Calculated properties

r²SCAN predicts that TlGeIO6 (space group P312) has a net spin moment of 0.00 μB per atom.
PBE gives CsBaNi4As4 (space group No. 123) a net spin moment of 0.00 μB per atom.
r²SCAN predicts that NaHf2RuAu2 (space group P4/mmm) has a net spin moment of 0.00 μB per atom.
r²SCAN predicts that Sr2AlSbO6 (space group Fm-3m) has a net spin moment of 0.00 μB per atom.
r²SCAN predicts that SrPt2Si2 (space group P4/nmm) has a net spin moment of 0.00 μB per atom.
PBE predicts that LiPt (space group No. 194) has a net spin moment of 0.00 μB per atom.
r2SCAN+rVV10 gives Ba2MgPoO6 (space group No. 225) a net spin moment of 0.00 μB per atom.
PBE gives ThIr3 (space group Pm-3m) a net spin moment of 0.00 μB per atom.
HSE06 gives Al6C3N2 (space group No. 166) a net spin moment of 0.00 μB per atom.
r²SCAN predicts that Sr2LaVO6 (space group No. 36) has a net spin moment of 0.00 μB per atom.
r²SCAN predicts that NaScS2 (space group No. 166) has a net spin moment of 0.00 μB per atom.
PBE predicts that BaAu (space group Pnma) has a net spin moment of 0.00 μB per atom.
r²SCAN gives Ti4AlGe7 (space group I-4m2) a net spin moment of 0.00 μB per atom.
r²SCAN predicts that NpSn3 (space group No. 221) has a net spin moment of 0.00 μB per atom.
r2SCAN+rVV10 predicts that K6CuAsO2 (space group Cmmm) has a net spin moment of 0.00 μB per atom.
r²SCAN predicts that BaYS2 (space group R-3m) has a net spin moment of 0.00 μB per atom.
r2SCAN+rVV10 gives CsPdPtGe2 (space group No. 107) a net spin moment of 0.00 μB per atom.
r²SCAN predicts that Li4(SO4)S (space group No. 141) has a net spin moment of 0.00 μB per atom.
r2SCAN+rVV10 gives protactinium monocarbide (PaC) (space group No. 47) a net spin moment of 0.00 μB per atom.
optB86b-vdW predicts that Rb2Na2In2O3 (space group No. 2) has a net spin moment of 0.00 μB per atom.
PBE gives CsLi3Pt6 (space group P-62m) a net spin moment of 0.00 μB per atom.
r²SCAN gives Ca2(CN2)Cl2 (space group No. 12) a net spin moment of 0.00 μB per atom.
r²SCAN gives Mg15Os6Sb2H36 (space group No. 44) a net spin moment of 0.00 μB per atom.
r2SCAN+rVV10 gives InTiSBr5 (space group P-1) a net spin moment of 0.00 μB per atom.